Simulation summary

- H-terminated Ge(110) (one H per top Ge atom) with 4.4 H per nm² replaced by Br, reaction H(surface) + 1/2 Br2(g) → Br(surface) + 1/2 H2(g), 1.36 nm² cell: RPBE//r²SCAN+rVV10 (remark: r2SCAN+rVV10 missed its lab check on metals) mean ΔE_rxn from zero up to this coverage -0.99 eV